Calculated properties

| Formula | Symmetry | System | Method | Remark | Result |
|---|---|---|---|---|---|
| monoclinic GeSiO₄ | Cm, No. 8 | -1% biaxial strain in the (100) plane | DFT (PBEsol) | doubtful | hole conductivity effective mass (directional harmonic mean) 4.121 m_0 |
| tetragonal indium yttrium aluminum nitride InY₂AlN₄ | P4̄m2, No. 115 | - | MACE-MPA-0 (machine-learned potential) | - | compression modulus 127 GPa |